Calculated properties

WC run on InGaO₃ (indium gallium oxide) (R3̄), (0001) surface, 19.1 Å thick layer (remark: doubtful: it includes the strain energy of another functional's geometry) finished: γ_surf = 1.2 J/m^2
GW (G0W0 from PBE) run on ZrMoTeO₈ (P3m1) finished: theoretical E_gap = 5.4 eV
WC run on CuAl intermetallic (R3̄m), (112̄0) surface, 8.2 Å thick layer (remark: doubtful) finished: D(E) averaged from about 0.2 eV below to about 0.2 eV above EF = 0.485 states/eV per atom
PET-OMat-S (machine-learned potential) run on Hf₂CoCuGe₂ (hafnium cobalt copper germanide) (R3m), (112̄0) surface, 4.1 Å thick layer finished: γ_surf = 1.7 J/m^2
r²SCAN run on ilmenite potassium metaantimonate, (101̄1) surface, 4.5 Å thick layer finished: average distance from each atom to its closest neighbor = 2.070 Å, height difference between the highest and lowest nuclei in the film = 3.568 Å, min. internuclear distance = 1.844 Å
HSE06@PBE run on B2SbP (P-4m2) finished: theoretical E_gap = 1.2 eV
MS2 run on TiNiGe (titanium nickel germanide) (Pnma) (remark: doubtful: it includes the strain energy of another functional's geometry) finished: E_f = -0.7 eV per atom
GGA-PBEsol run on InN (F-43m), (110) surface, 10.6 Å film finished: valence band maximum below the vacuum level = 5.3 eV
MACE-MPA-0+D3(BJ) (machine-learned potential) run on K₅SrCaP₃ (potassium strontium calcium phosphide) (I4̄m2) finished: E_f = -0.5 eV per atom
GGA-PBEsol run on Pt₅AlP (platinum aluminum phosphide) (P4/mmm), neutral point defect Al_{P}, 28 atoms per supercell finished: average nearest-neighbor outward relaxation at the defect site = 0.041 Å, largest displacement of a host atom = 0.041 Å
r²SCAN+rVV10 run on Na2Cu2TeO6 (C2/m) finished: highest spin magnetic moment among all atomic sites = 0.650 μ_B
GGA-PBEsol run on ordered Si₀.₅Sn₀.₅ (R3̄m), (101̄1) surface, H-passivated thin film, t = 7.1 Å (remark: doubtful: the gap is so narrow that the bands may be crossed or inverted) finished: theoretical minimum direct band gap = 0.114 eV
SCAN run on Ge2InSbTe5 (P3m1), Bi substituting for Te (site 2 of 5), 20% Bi finished: D(E) averaged from about 0.4 eV below to about 0.4 eV above EF = 0.370 states/eV per atom
GGA-PBEsol run on VSi2, (0001) film, about 10 Å thick finished: work function Φ = 4.2 eV
DFT-LDA run on Ga₃PAsSb (P3m1), (112̄0) surface, 4.1 Å thick layer finished: conduction band minimum below the vacuum level = 3.8 eV
PBE+D3(BJ) run on CdI2-type stannic selenide, two-dimensional crystal, 4L finished: conduction band minimum below the vacuum level = 5.3 eV [lab value: SnSe2 (P-3m1): electron affinity = 5.18 eV (n-type)]